Within ωB97X-D3(BJ), gaseous BF (name: boron monofluoride) is found to have an interatomic distance d(B-F) of 1.270 angstrom.